{"compound": "(110) YInBi2 surface", "space_group": "P4/mmm", "system": "5.9 Å film", "method": "HSE", "remark": "doubtful", "E_vac − EF [eV]": 4.1}
{"compound": "AuAl", "space_group": "Pnma", "system": "Fe replacing Au, 6.25% Fe", "method": "HSE", "remark": "doubtful", "net μ_spin per cell [μB]": 1.732}
{"compound": "L12 Ni3In", "method": "HSE", "remark": "doubtful: the run may have ended in a false, metastable or unconverged electronic or spin state", "net spin moment [μB per atom]": 0.3}
{"compound": "Na2AgP", "space_group": "Cmcm", "method": "HSE", "theoretical maximum gap around the Fermi energy [eV]": 1.260, "theoretical ε(lowest unoccupied) − ε(highest occupied) [eV]": 1.260}
{"compound": "Tl2MnCl2Br4", "space_group": "I4/mmm", "system": "(101) surface, 5.7 Å film", "method": "r²SCAN", "E_surf [J/m2]": 0.1}
{"compound": "Ca3Mg5C16", "space_group": "Fmmm", "method": "r2SCAN0", "remark": "doubtful: it includes the strain energy of another functional's geometry", "ΔH_mix relative to MgC2 (P42/mnm) and CaC2 (P42/mnm) [meV atom⁻¹]": 19.47}
{"compound": "Ga4AlP3Sb2", "space_group": "Cm", "method": "r²SCAN", "E_f [eV/atom]": -0.4}
{"compound": "TlHgCl3", "space_group": "Pnma", "system": "(100) surface, 9.1 Å film", "method": "HSE", "remark": "doubtful: it includes the strain energy of another functional's geometry", "E_surf [J/m2]": 0.1}
{"compound": "ZrNbFe2As2", "space_group": "Pmn2_1", "method": "r²SCAN", "volume [Å^3/atom]": 14}
{"compound": "Sn2Si5", "space_group": "P1", "system": "P replacing Si (site 7 of 10), 1 in 20", "method": "PET-MAD-S 1.6 (machine-learned potential)", "substitution energy [eV]": 0.3}
{"compound": "Cr3N", "space_group": "P312", "system": "neutral Cr vacancy, 24-atom cell, N-rich", "method": "rev-vdW-DF2", "remark": "doubtful: it includes the strain energy of another functional's geometry", "formation enthalpy [eV]": 1.3}
{"compound": "Cd5HgS3Se3", "space_group": "Cm", "system": "In replacing Cd (site 1 of 5), 1 in 15", "method": "TM", "remark": "doubtful: it includes the strain energy of another functional's geometry", "substitution energy [eV]": 0.6}
{"compound": "PdAuSb2", "space_group": "P-3m1", "method": "MACE-MPA-0 (machine-learned potential)", "E_f [eV/atom]": -0.3}
{"compound": "perovskite potassium vanadium trifluoride", "space_group": "Pm-3m", "system": "neutral F vacancy, 40-atom cell, from the pure elements", "method": "r2SCAN+rVV10", "remark": "not the ground state", "formation enthalpy [eV]": 6.4}
{"compound": "(11-20) TiSiC2 surface", "space_group": "R3m", "system": "6.3 Å film", "method": "GGA-PBEsol", "remark": "doubtful: the cells may differ in a second way, such as a distortion that only some of them made, so their differences needn't come from the stated change", "theoretical band gap [eV]": 0.4}
{"compound": "Pd12In3Sn", "space_group": "P4/mmm", "system": "Ga substituting for In (site 1 of 2), 1 in 6", "method": "GGA-PBEsol", "density of electronic states g(E) within roughly 0.4 eV on either side of the Fermi level [states/eV per atom]": 0.719}